Computed values

(31-42)-oriented Sr6ScAlB6O18 surface (No. 148) / r2SCAN / surface energy: 1.2 J/m2
titanium tin chloride TiSnCl6 (No. 148), (10-14) facet / r2SCAN+rVV10 / surface energy: 0.3 J/m2
(11-20)-oriented Ta4CN3 surface (No. 187) / r2SCAN / surface energy: 3.0 J/m2
(010)-oriented orthorhombic perovskite CoCaO3 surface (No. 62) / r2SCAN / surface energy: 1.0 J/m2
LaYSn2O7 (Imma), (101) surface / r2SCAN / surface energy: 1.4 J/m2
Ag2SiTe3 (Cc), (021) surface / r2SCAN+rVV10 (remark: may be polar) / surface energy: 0.4 J/m2
(2-1-11)-oriented Sc14LiNa6As7S14 surface (No. 147) / r2SCAN+rVV10 / surface energy: 0.9 J/m2
indium gallium aluminum antimonide InGaAl2Sb4 (No. 111), (102) facet / r2SCAN+rVV10 / surface energy: 0.8 J/m2
Cu2CdSiS4 (Pmn21), (110) surface / r2SCAN / surface energy: 0.3 J/m2
(011)-oriented Cs3SbTe4 surface (No. 62) / r2SCAN+rVV10 / surface energy: 0.2 J/m2
K-Ca-Ag-Au compound KCaAg8Au2 (No. 47), (001) facet, terminated at a different atomic plane / PBEsol / surface energy: 0.7 J/m2
Cu4Ge (I4/m), (231) surface / r2SCAN / surface energy: 1.2 J/m2
scandium cadmium nitride Sc3CdN (No. 221), (110) facet / r2SCAN / surface energy: 1.9 J/m2
manganese nitride MnN (No. 186), (10-11) facet / r2SCAN (remark: perhaps lowered by a distortion) / surface energy: 1.3 J/m2
platinum sulfide PtS (No. 180), (11-20) facet / r2SCAN / surface energy: 0.5 J/m2
Li4CuAgSb2 (I-42d), (111) surface / r2SCAN+rVV10 / surface energy: 0.7 J/m2